r2SCAN meta-GGA gives He bound to a monovacancy in Pt (Fm-3m, no. 225) (He next to 12 Pt) (remark: run without spin, though r2SCAN would give the crystal moments; rough, from a coarse k-mesh) a trace of the relaxation volume tensor of -4.2 Å³. DD-r²SCAN gives the Cu–N complex (Cu_Zn–N_O) in wurtzite OZn (P6_3mc, no. 186) (in its lowest form at each charge) (remark: not checked against measurements) a charge-state +2 relaxation volume, Fermi level pinned to the valence band edge of 16.8 Å³, a relaxation volume at charge +2, Fermi level at the bottom of the conduction band of 21.8 Å³, a strain derivative of the defect formation energy, dE_f/dε, for biaxial tension in the (001) plane, q = +2, EF at the VBM of -301 meV/%, a minimum ∂E_form/∂ε over orientations, uniaxial tension along [100] with lateral relaxation, charge state +2, Fermi level at Ev of -90 meV/% and a maximum strain derivative of the defect formation energy over orientations, uniaxial tension along [100], charge state +2, Fermi level at the VBM of -67 meV/%. r2SCAN meta-GGA predicts that the Si–vacancy complex (Si_Al–V_As) in zinc-blende AlAs (in its lowest form at each charge) (remark: the pair may not be bound; not checked against measurements) has a charge-state +2 relaxation volume, Fermi level pinned to the valence band edge of -0.5 Å³, a relaxation volume at charge +2, Fermi level at the bottom of the conduction band of -6.8 Å³, a strain derivative of the defect formation energy, dE_f/dε, for biaxial tension in the (001) plane, q = +2, EF at the VBM of 3 meV/%, a minimum ∂E_form/∂ε over orientations, uniaxial tension along [110] with lateral relaxation, charge state +2, Fermi level at Ev of 0 meV/% and a maximum strain derivative of the defect formation energy over orientations, uniaxial tension along [110], charge state +2, Fermi level at the VBM of 2 meV/%. DD-r²SCAN gives the S–H complex (S_O–H_i) in alpha-quartz O2Si (in its lowest form at each charge) (remark: not checked against measurements) a charge-state +1 relaxation volume, Fermi level pinned to the valence band edge of 18.5 Å³, a relaxation volume at charge +1, Fermi level at the bottom of the conduction band of 39.2 Å³, a strain derivative of the defect formation energy, dE_f/dε, for biaxial tension in the (001) plane, q = +1, EF at the VBM of -73 meV/%, a minimum ∂E_form/∂ε over orientations, uniaxial tension along [100] with lateral relaxation, charge state +1, Fermi level at Ev of -60 meV/% and a maximum strain derivative of the defect formation energy over orientations, uniaxial tension along [100], charge state +1, Fermi level at the VBM of -11 meV/%.